Ta<sub>4</sub>Co<sub>3</sub>IrGe<sub>4</sub> (R3m) by optPBE-vdW (remark: doubtful: the average over energy may be far from the value at the Fermi level itself, and can even change the other way) → density of states within about 0.4 eV of the Fermi level 0.552 states/eV per atom
RhPt, film with its surfaces parallel to the (10-11) planes, about 9 Å thick ({533} on the underlying cubic axes), with Ni for the outermost Pt by DFT-HSE06 → net moment 1.1 μB per atom
LaCuHf<sub>2</sub>N<sub>4</sub> (Cmcm), barium atom occupying a lanthanum lattice site (Ba<sub>La</sub>), 1 in 6 by r2SCAN+D3(BJ)-ATM → substitution energy 2.7 eV
TaCo2Ni (I-4m2) by DFT (LDA) (remark: doubtful: it includes the strain energy of another functional's geometry) → energy of formation -0.3 eV per atom
BaSiTe<sub>3</sub> (P-1) by PET-OMAD-S (machine-learned potential) → energy of formation -0.7 eV per atom
Ta<sub>2</sub>NbMoC<sub>3</sub> (R3m) by DFT-r2SCAN → density of states within about 0.4 eV of the Fermi level 0.407 states/eV per atom
Ba2IrAgC (P4/mmm), neutral C vacancy, 30-atom cell, from the pure elements by DFT-PBEsol → defect formation energy 0.8 eV
MgCu<sub>2</sub>O<sub>3</sub> (Pmmn), lithium atom occupying a copper lattice site (Li<sub>Cu</sub>), 1 in 16 by r2SCAN+rVV10 → density of states within about 0.4 eV of the Fermi level 0.330 states/eV per atom
Ni<sub>2</sub>Cu<sub>2</sub>Al<sub>3</sub> (R3m) by DFT-PBEsol → elastic constant C33 277.2 GPa, elastic constant C44 62.82 GPa, Poisson's ratio (Hill average) 0.314, longitudinal speed of sound in a polycrystal 5.903 km/s, transverse speed of sound in a polycrystal 3.075 km/s, elastic Debye temperature 440.1 K
cubic DyFe4Cu3O12 (Im-3), Re-on-Fe substitution (ReFe), 1/8 substitution by DFT-PBEsol → density of states within about 0.4 eV of the Fermi level 0.821 states/eV per atom, spin polarisation near the Fermi level -45.34 %, largest spin moment on one atom 4.836 μB
Ru<sub>2</sub>Al<sub>3</sub> (I4/mmm), lithium atom occupying a ruthenium lattice site (Li<sub>Ru</sub>), 10% Li by HSE12 → density of states within about 0.4 eV of the Fermi level 0.182 states/eV per atom
YTaN<sub>2</sub> (10-10) surface (R-3m), 5.6 Å film by DFT-PBEsol → density of states within about 0.2 eV of the Fermi level 0.595 states/eV per atom
MgCdHg<sub>2</sub>Te<sub>4</sub> (R3m) by DFT-HSE06 → computed band gap 0.7 eV
Be<sub>2</sub>CuGaTe<sub>4</sub> (I-42m) by DFT-HSE06 → computed widest gap near the Fermi level 1.658 eV, computed gap between filled and empty levels 1.658 eV
ordered CdSe<sub>0.8</sub>Te<sub>0.2</sub> (100) surface (I-4), 4.9 Å film by DFT-r2SCAN → surface energy 0.5 J/m²
Y<sub>2</sub>Pt<sub>4</sub>InGa (10-10) surface (P-3m1), 3.8 Å film by DFT-HSE06 (remark: doubtful) → density of states within about 0.2 eV of the Fermi level 0.483 states/eV per atom
CoAgCu<sub>5</sub> (R3m) by EAM (force field) → shear modulus (Hill average) 30.05 GPa, Young's modulus (Hill average) 83.31 GPa, elastic constant C11 169.4 GPa, elastic constant C12 96.46 GPa, elastic constant C13 85.48 GPa, elastic constant C33 228.8 GPa
ScTi2PtN (I4/mcm), (100) surface, 11.4 Å film by DFT-HSE06 → density of states within about 0.2 eV of the Fermi level 0.263 states/eV per atom
ZrSn<sub>2</sub>S<sub>6</sub> (P-31m), atomically thin sheet, 1 layer by r2SCAN+D3(BJ) → electron affinity 5.9 eV
Ra<sub>2</sub>GeO<sub>4</sub> (001) surface (I4/mmm), 6.7 Å film by DFT-PBEsol → ionization potential 2.9 eV
ScAu (110) surface (Pm-3m), 19.0 Å film by r2SCAN+SOC → work function 3.7 eV
Mo<sub>3</sub>Cu<sub>4</sub>Al<sub>4</sub> (Cm), silver atom occupying a copper lattice site (Ag<sub>Cu</sub>) (site 4 of 4), 1 in 12 by DFT-r2SCAN → lattice constant a 9.094 Å, lattice constant b 3.670 Å, lattice constant c 9.670 Å, mean distance from the doped site to its 11 nearest neighbours 2.685 Å, change in volume per atom 1.286 %
InSbSnS (11-20) surface (R3m), 9.5 Å film by DFT (LDA) → electron affinity 4.1 eV
K<sub>2</sub>Sb<sub>2</sub>SeTe<sub>3</sub> (P1), bismuth atom occupying a tellurium lattice site (Bi<sub>Te</sub>) (site 2 of 3), 1 in 12 by DFT-PBEsol → net spin moment of the cell 1 μB, largest spin moment on one atom 0.322 μB
scheelite scandium orthovanadate, tellurium atom occupying a scandium lattice site (Te<sub>Sc</sub>), 1 in 10 by DD-r2SCANH → net spin moment of the cell 1 μB
Mg<sub>4</sub>VO<sub>5</sub> (001) surface (I4/m), 6.4 Å film by PBEsol+DMFT (remark: not the ground state) → largest lasting moment of a d shell in the paramagnet 2.940 μB, largest instantaneous moment of a d shell 3.001 μB
Pd<sub>5</sub>SnSe (P4/mmm) by r2SCAN+rVV10 → density of states within about 0.4 eV of the Fermi level 0.535 states/eV per atom
ZrMnZn<sub>4</sub> (F-43m) by DFT-PBEsol → energy of formation -0.1 eV per atom
AgZn<sub>2</sub>AlSe<sub>4</sub> (100) surface (I-42m), 8.6 Å film by DFT-PBEsol → surface energy 0.7 J/m²
La<sub>2</sub>Pd<sub>6</sub>Sn (10-11) surface (P-3m1), 15.4 Å film by DFT-PBEsol → surface energy 1.2 J/m²
AlGaRhRuTa2 (Amm2) by BEEF-vdW → computed band gap 0.0 eV
SrCu2Sn (P63/mmc), (11-20) surface, 8.8 Å film by DFT-r2SCAN → density of states within about 0.2 eV of the Fermi level 0.418 states/eV per atom